Computed values

Task: estimate the transition-state theory on r2SCAN+rVV10 result for a H monomer on Zn(0001) (remark: this method missed its lab check on barriers; only a scale, as the barrier is under 3 kT).
Answer: hop frequency per pathway in the easiest direction at 250 °C 1e+12 s⁻¹ and hop frequency per pathway in the easiest direction at 400 °C 1.6e+12 s⁻¹

Task: estimate the transition-state theory on r2SCAN+rVV10 result for a single Nb adatom on Cu(110) (remark: this method missed its lab check on barriers; the adatom is metastable, as it's lower once it enters or rearranges the surface; functionals disagree on its spin).
Answer: hop frequency per pathway in the easiest direction at 25 °C 3e+09 s⁻¹, hop frequency per pathway in the easiest direction at 100 °C 1.1e+10 s⁻¹ and hop frequency per pathway in the easiest direction at 250 °C 4.9e+10 s⁻¹

Q: What does transition-state theory on PBEsol give for an isolated Al adatom on strained Ti(0001) (in-plane ε_xx = ε_yy = −1.5%) (remark: not checked against measurements; the program warned about an electronic state; only a scale, as the barrier is under 3 kT)?
A: The hop frequency per pathway in the easiest direction at 25 °C is 1.2e+12 s⁻¹, the hop frequency per pathway in the easiest direction at 100 °C is 1.5e+12 s⁻¹, the hop frequency per pathway in the easiest direction at 250 °C is 2e+12 s⁻¹ and the hop frequency per pathway in the easiest direction at 400 °C is 2.3e+12 s⁻¹.

Task: estimate the transition-state theory on rev-vdW-DF2 result for an isolated Sb atom adsorbed on the basal plane of single-layer 1T-PtSe₂ (remark: the same calculation in r2SCAN+rVV10 missed its lab check on barriers; the prefactor is assumed, and may be tenfold off).
Answer: hop frequency per pathway in the easiest direction at 25 °C 400 s⁻¹, hop frequency per pathway in the easiest direction at 100 °C 56000 s⁻¹, hop frequency per pathway in the easiest direction at 250 °C 1.7e+07 s⁻¹ and hop frequency per pathway in the easiest direction at 400 °C 4.3e+08 s⁻¹

Task: estimate the transition-state theory on PBEsol with r2SCAN+rVV10's prefactor result for a Ni monomer on Re(0001) (remark: the same calculation in r2SCAN+rVV10 missed its lab check on barriers).
Answer: hop frequency per pathway in the easiest direction at 25 °C 160000 s⁻¹, hop frequency per pathway in the easiest direction at 100 °C 4.9e+06 s⁻¹, hop frequency per pathway in the easiest direction at 250 °C 2.5e+08 s⁻¹ and hop frequency per pathway in the easiest direction at 400 °C 2.2e+09 s⁻¹

Task: estimate the transition-state theory on PBEsol result for an isolated Cu adatom on Ta(110) whose top layer contains Cr at a fraction of 1/4 (remark: not checked against measurements; the search for paths was incomplete; a saddle lies slightly off the traced path; the added element's arrangement is assumed).
Answer: hop frequency per pathway in the easiest direction at 25 °C 68 s⁻¹, hop frequency per pathway in the easiest direction at 100 °C 8600 s⁻¹, hop frequency per pathway in the easiest direction at 250 °C 2.2e+06 s⁻¹ and hop frequency per pathway in the easiest direction at 400 °C 4.6e+07 s⁻¹

Task: estimate the transition-state theory on r2SCAN+rVV10 with PBEsol's prefactor result for a single P adatom on W(211) (remark: this method missed its lab check on barriers; the program warned about an electronic state; the slab's magnetism may be an artefact).
Answer: hop frequency per pathway in the easiest direction at 25 °C 65 s⁻¹, hop frequency per pathway in the easiest direction at 100 °C 10000 s⁻¹, hop frequency per pathway in the easiest direction at 250 °C 3.4e+06 s⁻¹ and hop frequency per pathway in the easiest direction at 400 °C 8.6e+07 s⁻¹

Task: estimate the transition-state theory on PBEsol with r2SCAN+rVV10's prefactor result for an isolated Mn adatom on strained Au(111) (in-plane ε_xx = ε_yy = −1.5%) (remark: not checked against measurements; only a scale, as the barrier is under 3 kT).
Answer: hop frequency per pathway in the easiest direction at 100 °C 1.8e+11 s⁻¹, hop frequency per pathway in the easiest direction at 250 °C 3.8e+11 s⁻¹ and hop frequency per pathway in the easiest direction at 400 °C 5.6e+11 s⁻¹

Q: What does transition-state theory on PBEsol with r2SCAN+rVV10's prefactor give for an isolated Pb adatom on the bare GaN(10-10) surface (remark: the same calculation in r2SCAN+rVV10 missed its lab check on barriers; assumes that the spin changes freely along the path; the prefactor is assumed, and may be tenfold off)?
A: The hop frequency per pathway in the easiest direction at 25 °C is 3e+06 s⁻¹, the hop frequency per pathway in the easiest direction at 100 °C is 4.4e+07 s⁻¹, the hop frequency per pathway in the easiest direction at 250 °C is 9.7e+08 s⁻¹ and the hop frequency per pathway in the easiest direction at 400 °C is 5.3e+09 s⁻¹.

Q: What does transition-state theory on PBEsol give for a single Pb adatom on monolayer MoSe2 (remark: the same calculation in r2SCAN+rVV10 missed its lab check on barriers; the prefactor is assumed, and may be tenfold off)?
A: The hop frequency per pathway in the easiest direction at 25 °C is 1.3e+11 s⁻¹ and the hop frequency per pathway in the easiest direction at 100 °C is 3.6e+11 s⁻¹.

Q: What does transition-state theory on RPBE with PBEsol's prefactor give for a P monomer on Rh(111) (remark: the same calculation in r2SCAN+rVV10 missed its lab check on barriers)?
A: The hop frequency per pathway in the easiest direction at 25 °C is 300000 s⁻¹, the hop frequency per pathway in the easiest direction at 100 °C is 8.6e+06 s⁻¹, the hop frequency per pathway in the easiest direction at 250 °C is 4e+08 s⁻¹ and the hop frequency per pathway in the easiest direction at 400 °C is 3.3e+09 s⁻¹.

Task: estimate the transition-state theory on RPBE with PBEsol's prefactor result for an O monomer on Pd(100) (remark: the same calculation in r2SCAN+rVV10 missed its lab check on barriers; the slab's magnetism may be an artefact).
Answer: hop frequency per pathway in the easiest direction at 25 °C 1.2e+10 s⁻¹ and hop frequency per pathway in the easiest direction at 100 °C 3.5e+10 s⁻¹

Task: estimate the transition-state theory on rev-vdW-DF2 with r2SCAN+rVV10's prefactor result for a single Fe adatom on bare NiSi(010), in the setting Pnma, whose b is the shortest axis (remark: the same calculation in r2SCAN+rVV10 missed its lab check on barriers; probably depends on the cell's size; functionals disagree on its spin; the thin slab distorts; the surface is metastable, as it has a lower form).
Answer: hop frequency per pathway in the easiest direction at 25 °C 1.6e-09 s⁻¹, hop frequency per pathway in the easiest direction at 100 °C 3.5e-05 s⁻¹, hop frequency per pathway in the easiest direction at 250 °C 3.1 s⁻¹ and hop frequency per pathway in the easiest direction at 400 °C 1700 s⁻¹

Q: What does transition-state theory on r2SCAN+rVV10 give for a single Mg adatom on Ag(111) (remark: this method missed its lab check on barriers; only a scale, as the barrier is under 3 kT)?
A: The hop frequency per pathway in the easiest direction at 25 °C is 4.4e+11 s⁻¹, the hop frequency per pathway in the easiest direction at 100 °C is 6e+11 s⁻¹, the hop frequency per pathway in the easiest direction at 250 °C is 8.5e+11 s⁻¹ and the hop frequency per pathway in the easiest direction at 400 °C is 1e+12 s⁻¹.

Q: What does transition-state theory on RPBE with r2SCAN+rVV10's prefactor give for a F monomer on Al(100) (remark: the same calculation in r2SCAN+rVV10 missed its lab check on barriers)?
A: The hop frequency per pathway in the easiest direction at 25 °C is 1.1e+11 s⁻¹ and the hop frequency per pathway in the easiest direction at 100 °C is 2.6e+11 s⁻¹.

Task: estimate the transition-state theory on RPBE with PBEsol's prefactor result for an isolated W atom adsorbed on Pt(111) covered by two pseudomorphic Ag overlayers (remark: not checked against measurements; the added element's arrangement is assumed; only a scale, as the barrier is under 3 kT).
Answer: hop frequency per pathway in the easiest direction at 25 °C 3.5e+11 s⁻¹, hop frequency per pathway in the easiest direction at 100 °C 4.6e+11 s⁻¹, hop frequency per pathway in the easiest direction at 250 °C 6.2e+11 s⁻¹ and hop frequency per pathway in the easiest direction at 400 °C 7.4e+11 s⁻¹

Q: What does transition-state theory on r2SCAN+rVV10 give for a single Ga adatom on bare β-Si3N4(0001) (remark: this method missed its lab check on barriers; the adatom is metastable, as it's lower once it enters or rearranges the surface; the surface is metastable, as it has a lower form; the prefactor is assumed, and may be tenfold off)?
A: The hop frequency per pathway in the easiest direction at 25 °C is 210 s⁻¹, the hop frequency per pathway in the easiest direction at 100 °C is 33000 s⁻¹, the hop frequency per pathway in the easiest direction at 250 °C is 1.2e+07 s⁻¹ and the hop frequency per pathway in the easiest direction at 400 °C is 3.2e+08 s⁻¹.

Task: estimate the transition-state theory on RPBE result for a single Ti adatom on Ni(111) under 1.5% of biaxial tension (remark: not checked against measurements).
Answer: hop frequency per pathway in the easiest direction at 25 °C 2e+10 s⁻¹ and hop frequency per pathway in the easiest direction at 100 °C 5.5e+10 s⁻¹

Task: estimate the transition-state theory on RPBE with r2SCAN+rVV10's prefactor result for an Au monomer on Os(0001) (remark: the same calculation in r2SCAN+rVV10 missed its lab check on barriers; only a scale, as the barrier is under 3 kT).
Answer: hop frequency per pathway in the easiest direction at 250 °C 1.1e+11 s⁻¹ and hop frequency per pathway in the easiest direction at 400 °C 1.8e+11 s⁻¹

Task: estimate the transition-state theory on HSE06//r2SCAN+rVV10 with r2SCAN+rVV10's prefactor result for a single Ge adatom on bare AlN(10-10) (remark: the same calculation in r2SCAN+rVV10 missed its lab check on barriers; assumes that the spin changes freely along the path; only a scale, as the barrier is under 3 kT).
Answer: hop frequency per pathway in the easiest direction at 400 °C 2.4e+11 s⁻¹

Q: What does transition-state theory on HSE06//r2SCAN+rVV10 with r2SCAN+rVV10's prefactor give for a single Al atom adsorbed on monolayer WSe₂ (remark: the same calculation in r2SCAN+rVV10 missed its lab check on barriers; the program warned about an electronic state)?
A: The hop frequency per pathway in the easiest direction at 25 °C is 2.2e+10 s⁻¹ and the hop frequency per pathway in the easiest direction at 100 °C is 6.3e+10 s⁻¹.

Task: estimate the transition-state theory on rev-vdW-DF2 with r2SCAN+rVV10's prefactor result for an isolated Mn adatom on the bare TiC(100) surface (remark: the same calculation in r2SCAN+rVV10 missed its lab check on barriers; functionals disagree on its spin).
Answer: hop frequency per pathway in the easiest direction at 25 °C 5.8e+08 s⁻¹, hop frequency per pathway in the easiest direction at 100 °C 2.6e+09 s⁻¹, hop frequency per pathway in the easiest direction at 250 °C 1.5e+10 s⁻¹ and hop frequency per pathway in the easiest direction at 400 °C 3.8e+10 s⁻¹

Task: estimate the transition-state theory on HSE06//r2SCAN+rVV10 with r2SCAN+rVV10's prefactor result for Co single adatom on one-layer WS₂, 1.5% biaxial stretch (remark: the same calculation in r2SCAN+rVV10 missed its lab check on barriers).
Answer: hop frequency per pathway in the easiest direction at 25 °C 28 s⁻¹, hop frequency per pathway in the easiest direction at 100 °C 5000 s⁻¹, hop frequency per pathway in the easiest direction at 250 °C 1.8e+06 s⁻¹ and hop frequency per pathway in the easiest direction at 400 °C 4.9e+07 s⁻¹

Task: estimate the transition-state theory on rev-vdW-DF2 result for a single Y adatom on TiN(111), with a full layer of NH in the places of the next N (remark: the same calculation in r2SCAN+rVV10 missed its lab check on barriers; it has partly or wholly broken a bond of the surface; an idealized termination; the prefactor is assumed, and may be tenfold off).
Answer: hop frequency per pathway in the easiest direction at 25 °C 3.3e-10 s⁻¹, hop frequency per pathway in the easiest direction at 100 °C 1.2e-05 s⁻¹, hop frequency per pathway in the easiest direction at 250 °C 2.2 s⁻¹ and hop frequency per pathway in the easiest direction at 400 °C 1900 s⁻¹

Q: What does transition-state theory on r2SCAN+rVV10 give for a single S adatom on Mg(0001) (remark: this method missed its lab check on barriers)?
A: The hop frequency per pathway in the easiest direction at 25 °C is 1e+08 s⁻¹, the hop frequency per pathway in the easiest direction at 100 °C is 9e+08 s⁻¹, the hop frequency per pathway in the easiest direction at 250 °C is 1.1e+10 s⁻¹ and the hop frequency per pathway in the easiest direction at 400 °C is 4.3e+10 s⁻¹.